Computed values

At the DFT (r2SCAN) level, SrMg2PtAu [I4mm] shows a Mg quadrupolar coupling magnitude of 4.27 MHz and a highest NQR transition frequency for Mg of 1.28 MHz.
According to DFT (r2SCAN), Nb4InC2Sb [P-6m2] has an interband contribution to ε_2 at 0.5 eV of 51, an interband contribution to ε_2 at 0.75 eV of 57, an interband contribution to ε_2 at 1 eV of 37, an interband contribution to ε_2 at 1.25 eV of 29, an interband contribution to ε_2 at 1.5 eV of 28 and an interband contribution to ε_2 at 2 eV of 21.